{"formula": "MgHfCoGa", "sg": "F-43m", "xc": "DFT-HSE06", "remark": "doubtful: a missing or small moment may come from starting with too little spin, or none", "N(E) within ~0.2 eV of EF [states/eV per atom]": 0.407, "⟨vF⟩ [10⁵ m/s]": 3.378, "arithmetic mean of the Voigt and Reuss shear moduli [GPa]": 47.25, "polycrystalline Young's modulus (Hill) [GPa]": 125.5, "elastic stiffness coefficient c11 [GPa]": 153.2, "elastic stiffness coefficient c12 [GPa]": 106.2}
{"formula": "SrInSn", "sg": "P63mc", "xc": "DFT-HSE06", "N(E) within ~0.2 eV of EF [states/eV per atom]": 0.450}
{"formula": "AsCMgSc2", "sg": "P4/mmm", "xc": "DFT-PBEsol", "N(E) within ~0.2 eV of EF [states/eV per atom]": 0.391, "arithmetic mean of the Voigt and Reuss shear moduli [GPa]": 75.72, "polycrystalline Young's modulus (Hill) [GPa]": 182.1, "elastic stiffness coefficient c11 [GPa]": 233.4, "elastic stiffness coefficient c12 [GPa]": 42.56, "elastic stiffness coefficient c13 [GPa]": 39.02}
{"formula": "Ru-Au compound RuAu3", "sg": "P-6m2", "xc": "AM05", "N(E) within ~0.2 eV of EF [states/eV per atom]": 0.886, "⟨vF⟩ [10⁵ m/s]": 4.028, "spin polarisation of the electronic states near the Fermi level [%]": 19.92, "maximum local spin moment [μB]": 0.715}
{"formula": "S4Te2Zr3", "sg": "P3m1", "case": "(0001) in-plane biaxial strain of -3%", "xc": "MVS", "N(E) within ~0.2 eV of EF [states/eV per atom]": 0.236}
{"formula": "C2GeSnY6", "sg": "Fm-3m", "xc": "DFT (LDA)", "N(E) within ~0.2 eV of EF [states/eV per atom]": 0.381}
{"formula": "Ti-Ta-Mo compound Ti2Ta5Mo", "sg": "I4/mmm", "xc": "DFT-PBEsol", "N(E) within ~0.2 eV of EF [states/eV per atom]": 1.516, "arithmetic mean of the Voigt and Reuss shear moduli [GPa]": 55.17, "polycrystalline Young's modulus (Hill) [GPa]": 150.9, "elastic stiffness coefficient c11 [GPa]": 258.2, "elastic stiffness coefficient c12 [GPa]": 150.4, "elastic stiffness coefficient c13 [GPa]": 158.5}
{"formula": "ruthenium lead phosphide RuPb4P4", "sg": "P1", "xc": "rev-vdW-DF2", "N(E) within ~0.2 eV of EF [states/eV per atom]": 0.260}
{"formula": "scandium tungsten oxide Sc3WO", "sg": "Pm-3m", "case": "at the lattice parameters of Sc3NbO", "xc": "SCAN+rVV10", "N(E) within ~0.2 eV of EF [states/eV per atom]": 0.590}
{"formula": "LaAu2Zn2", "sg": "I4/mmm", "case": "+1.5% uniaxial strain along [001]", "xc": "vdW-DF-cx", "N(E) within ~0.2 eV of EF [states/eV per atom]": 0.544}
{"formula": "C3SiSn", "sg": "R-3m", "xc": "DFT (LDA)", "N(E) within ~0.2 eV of EF [states/eV per atom]": 0.114}
{"formula": "Ta-Ni compound Ta3Ni", "sg": "Pm-3n", "case": "at the lattice parameters of Ta3Pd", "xc": "DFT-r2SCAN", "N(E) within ~0.2 eV of EF [states/eV per atom]": 0.979, "maximum local spin moment [μB]": 0.000}